* ordered In0.5Ga0.5As0.25P0.75 [Pm]: PBE mean distance from P to its 4 nearest neighbours 2.489 Å, mean distance from As to its 4 nearest neighbours 2.568 Å